Calculated properties

formula, space group, theory, result
Cd2ZnTe3, Pm, r²SCAN, avg. distance from Zn to its 4 NNs 2.678 Å
MgZnCd4O6, C2, PBEsol, avg. distance from Zn to its 4 NNs 1.984 Å; avg. distance from Cd to its 4 NNs 2.195 Å
Zn2GeSiN4, Pc, PBE, avg. distance from Zn to its 4 NNs 2.066 Å
MgCdZnO3, Cm, PBEsol, avg. distance from Zn to its 4 NNs 1.997 Å
Mg2ZnHgSTe3, Pmm2, PBEsol, avg. distance from Zn to its 4 NNs 2.545 Å
MgZn2Al2Si3N8, Pm, PBEsol, avg. distance from Zn to its 4 NNs 2.014 Å; avg. distance from Mg to its 4 NNs 2.009 Å
Mg2ZnCdSn4O12, Pm, PBE, avg. distance from Zn to its 4 NNs 2.056 Å; avg. distance from Cd to its 4 NNs 2.259 Å
Mg2ZnHgSeTe3, Aem2, PBE, avg. distance from Zn to its 4 NNs 2.637 Å
Mg2ZnCd3O6, Cm, PBE, avg. distance from Zn to its 4 NNs 2.034 Å; avg. distance from Cd to its 4 NNs 2.222 Å
BeZn2F6, C222, r²SCAN, avg. distance from Zn to its 4 NNs 1.897 Å
Na4MgZnSi2O8, P1, r²SCAN, avg. distance from Zn to its 4 NNs 1.961 Å
K4ZnCd3O6, P1, PBEsol, avg. distance from Zn to its 4 NNs 1.989 Å
Mg2CdZnCu2O6, Cm, PBE, avg. distance from Zn to its 4 NNs 1.996 Å; avg. distance from Cu to its 4 NNs 1.989 Å
Mg2Zn3CdO6, Cm, PBEsol, avg. distance from Zn to its 4 NNs 1.991 Å; avg. distance from Cd to its 4 NNs 2.165 Å
ZnSiO3, Cm, PBEsol, avg. distance from Zn to its 4 NNs 1.979 Å
CdMg2Zn2Te5, Pm, PBEsol, avg. distance from Zn to its 4 NNs 2.657 Å; avg. distance from Mg to its 4 NNs 2.780 Å
Mg2Zn5CdO8, Pm, r²SCAN, avg. distance from Zn to its 4 NNs 1.991 Å; avg. distance from Cd to its 4 NNs 2.162 Å
Na2ZnSiO4, Pc, r²SCAN, avg. distance from Zn to its 4 NNs 1.960 Å
ordered Cd0.25Zn0.75O, Pm, PBEsol, avg. distance from Zn to its 4 NNs 1.987 Å
Zn3Hg3S4Se2, P1, PBEsol, avg. distance from Zn to its 4 NNs 2.378 Å
MgCdZnCuO4, Pm, PBEsol, avg. distance from Zn to its 4 NNs 1.990 Å; avg. distance from Cu to its 4 NNs 1.984 Å
Cd4Mg3ZnSe3Te5, Pm, r²SCAN, avg. distance from Zn to its 4 NNs 2.604 Å; avg. distance from Mg to its 4 NNs 2.706 Å
ZnCdSeS, Pm, PBEsol, avg. distance from Zn to its 4 NNs 2.394 Å; avg. distance from Cd to its 4 NNs 2.574 Å
CdZn4O5, Cm, PBE, avg. distance from Zn to its 4 NNs 2.006 Å
Mg3Zn3GaAl3O12, Cm, PBE, avg. distance from Zn to its 4 NNs 1.976 Å; avg. distance from Mg to its 4 NNs 1.963 Å
MgZn2O3, Cm, PBEsol, avg. distance from Zn to its 4 NNs 1.979 Å
ZnCd2WN4, Pc, r²SCAN, avg. distance from Zn to its 4 NNs 2.032 Å; avg. distance from Cd to its 4 NNs 2.272 Å
Zn3Al2Si3N8, Pm, PBEsol, avg. distance from Zn to its 4 NNs 2.002 Å
Cd2Hg2Mg3ZnSe8, Cm, PBE, avg. distance from Zn to its 4 NNs 2.508 Å; avg. distance from Mg to its 4 NNs 2.600 Å
Cd2Hg2MgZnTe6, C2, r²SCAN, avg. distance from Zn to its 4 NNs 2.668 Å; avg. distance from Mg to its 4 NNs 2.804 Å